[MN15-L] Sc2ZrN3 [Immm]: density of electronic states g(E) within roughly 0.2 eV on either side of the Fermi level = 0.177 states/eV per atom
[hybrid DFT (HSE06)] Cu5Ga [Cmmm], +2% biaxial strain in the (001) plane, other dimensions held: density of electronic states g(E) within roughly 0.2 eV on either side of the Fermi level = 0.233 states/eV per atom, strain-induced change in total energy = 7.836 meV atom⁻¹, average in-plane stress (σ_xx + σ_yy)/2 (tensile > 0) = 4.657 GPa
[DFT (r2SCAN)] CuInSn [P42/mmc]: density of electronic states g(E) within roughly 0.2 eV on either side of the Fermi level = 0.311 states/eV per atom, orientationally averaged unscreened plasma frequency = 7.523 eV, ab-plane unscreened plasma frequency = 7.632 eV, c-axis Drude plasma frequency = 7.300 eV, product of resistivity and electron mean free path, averaged over directions = 10.55 10⁻¹⁶ Ω m², (ρλ)_ab = 10.29 10⁻¹⁶ Ω m²
[hybrid DFT (HSE06)] Mg6CuAg [I4/mmm]: density of electronic states g(E) within roughly 0.2 eV on either side of the Fermi level = 0.286 states/eV per atom
[DFT-LDA] Mg3Sc4Ru [P4/mmm]: density of electronic states g(E) within roughly 0.2 eV on either side of the Fermi level = 0.864 states/eV per atom
[MS2] Hf4GaSi [I422]: density of electronic states g(E) within roughly 0.2 eV on either side of the Fermi level = 0.701 states/eV per atom
[DFT (PBEsol)] BaCa2LaCu [P4/mmm]: density of electronic states g(E) within roughly 0.2 eV on either side of the Fermi level = 1.200 states/eV per atom, G_H = 13.49 GPa, Young's modulus (Voigt–Reuss–Hill average) = 34.17 GPa, C11 = 46.25 GPa, C12 = 9.07 GPa, C13 = 14.51 GPa
[r2SCAN+rVV10] CrGa2O4 [P-3m1]: density of electronic states g(E) within roughly 0.2 eV on either side of the Fermi level = 0.315 states/eV per atom, spin polarisation in the vicinity of the Fermi level = 75.82 %, largest local spin magnetic moment μ_spin = 3.012 μ_B
[DFT-LDA] Hf4C2SbP [P-6m2]: density of electronic states g(E) within roughly 0.2 eV on either side of the Fermi level = 0.433 states/eV per atom
[DFT (PBEsol)] HfFeIrZn [F-43m]: density of electronic states g(E) within roughly 0.2 eV on either side of the Fermi level = 1.098 states/eV per atom, mean magnitude of the group velocity on the Fermi surface = 2.078 10⁵ m/s, spin polarisation in the vicinity of the Fermi level = -73.69 %, largest local spin magnetic moment μ_spin = 0.839 μ_B
[DFT (PBEsol)] BaPdGe3 [I4mm], -3% uniaxial strain along [110], other dimensions held: density of electronic states g(E) within roughly 0.2 eV on either side of the Fermi level = 0.360 states/eV per atom, strain-induced change in total energy = 8.082 meV atom⁻¹, uniaxial stress (+ tensile, − compressive) = -4.240 GPa
[hybrid DFT (HSE06)] W [Im-3m], +2.25% uniaxial strain along [110]: density of electronic states g(E) within roughly 0.2 eV on either side of the Fermi level = 0.303 states/eV per atom, mean magnitude of the group velocity on the Fermi surface = 9.913 10⁵ m/s
[r2SCAN+SOC] Hf2PdGa [Fm-3m]: density of electronic states g(E) within roughly 0.2 eV on either side of the Fermi level = 1.191 states/eV per atom
[DFT (PBEsol)] Ta5Ru3 [Cmmm]: density of electronic states g(E) within roughly 0.2 eV on either side of the Fermi level = 0.630 states/eV per atom, G_H = 101.7 GPa, Young's modulus (Voigt–Reuss–Hill average) = 269.8 GPa, VRH Poisson's ratio = 0.327, longitudinal wave velocity of the polycrystalline aggregate = 5.006 km s⁻¹, v_t (polycrystal) = 2.538 km s⁻¹
[DFT (PBEsol)] ScRuNiSn [F-43m]: density of electronic states g(E) within roughly 0.2 eV on either side of the Fermi level = 0.755 states/eV per atom, mean magnitude of the group velocity on the Fermi surface = 3.598 10⁵ m/s, orientationally averaged unscreened plasma frequency = 4.602 eV, product of resistivity and electron mean free path, averaged over directions = 9.529 10⁻¹⁶ Ω m²
[DFT (r2SCAN)] CsCoS2 [Immm], -2.4% uniaxial strain along [001]: density of electronic states g(E) within roughly 0.2 eV on either side of the Fermi level = 0.417 states/eV per atom, spin polarisation in the vicinity of the Fermi level = 56.90 %, largest local spin magnetic moment μ_spin = 2.521 μ_B, strain-induced change in total energy = 1.076 meV atom⁻¹, uniaxial stress (+ tensile, − compressive) = -0.494 GPa